Calculated properties

1. LuCu2O4 [I4_1/a], Hg_Cu, 1 in every 8 substituted: BEEF-vdW (remark: doubtful: it includes the strain energy of another functional's geometry) substitutional energy 1.82 eV
2. MgC2 [P4_2/mnm], In_Mg, 1 in every 16 substituted: optB86b-vdW (remark: doubtful: it includes the strain energy of another functional's geometry) substitutional energy 3.17 eV